1. TiPtSi(0 1 0) slab (space group No. 62), d_slab = 7.6 Å: PBEsol mean distance to the nearest neighbour 2.448 Å, distance between the film's outermost nuclei 6.026 Å, shortest distance between two atoms 2.345 Å
2. In4Al2B2Sb3As5 (space group Amm2): LDA formation energy 0.01 eV/atom